First-principles data

BaIrSiO6 [P312] by HSE06 (remark: doubtful) => calculated band gap 0.9 eV
BaPbCoGe2 [I4mm] by HSE06 => calculated band gap 0.0 eV
Bi2Tl2Ca [I4/mmm, tetragonal] by PBEsol => calculated band gap 0.0 eV
HgMgSe2 [I-42d, tetragonal] by PBEsol => calculated band gap 0.7 eV
C6H18Br2N2Pd [C2/m, monoclinic], with the lattice vectors of C6H18Cl2N2Pd by HSE12s => calculated band gap 3.8 eV
Ba2CoZnO2S2 [P3m1] by B3PW91 => calculated band gap 3.2 eV
ScAgV2O7 [C2], -2.4% uniaxial strain along [100], other dimensions held by r²SCAN => calculated band gap 1.9 eV
MnTiF6 [Fm-3m] by GW (G0W0 from r2SCAN) => calculated band gap 4.6 eV
Th2NAsO [P3m1, trigonal] by LDA => calculated band gap 0.8 eV
Sb2Sc2Se3Te3 [R3m] by r2SCANh => calculated band gap 1.0 eV
Mg7Se5Te2 [R3m, rhombohedral], +2% uniaxial deformation along [11-20], cell otherwise fixed by HSE06 => calculated band gap 2.4 eV
La2PtAu [Pmc21] by HSE06 => calculated band gap 0.0 eV
Co4P4Se3S [R3] by mBJ => calculated band gap 1.3 eV
As2S2Se [R3m, rhombohedral], +0.5% biaxial strain parallel to (0001) by LAK => calculated band gap 1.0 eV [lab value: unstrained As2S2Se (amorphous): optical gap = 2.1 eV]
In8La2SrBa5 [I4/mmm, tetragonal] by PBEsol => calculated band gap 0.0 eV
Al2SbP [I-42d, tetragonal], 1 GPa by DD-PBE0 => calculated band gap 1.2 eV
C6Cl4Se6Ru2 [C2/m, monoclinic], 2 GPa by DD-RSH-CAM => calculated band gap 2.8 eV
Pt2Nb [Fd-3m, cubic] by WC => calculated band gap 0.0 eV
Pb3SnZn2Rh8Fe2 [I4/mmm, tetragonal] by PBEsol+DMFT => calculated band gap 0.0 eV
BiSnPbBaO6 [F-43m, cubic] by HSE06 => calculated band gap 0.0 eV
C40 CrSi2 [P6222, hexagonal], uniaxial strain ε = +2% along [11-20] by r2SCAN50 => calculated band gap 3.9 eV [lab value: unstrained CrSi2 (C40, P6222): band gap = 0.35 eV (single crystal)]
Zr2GeC MAX phase [P63/mmc] by HSE06 => calculated band gap 0.0 eV
C7H6ClNO2 [P-1, triclinic], 1.5 GPa by LDA => calculated band gap 3.3 eV
Zn7Nb6 [R-3m, rhombohedral] by PBEsol => calculated band gap 0.0 eV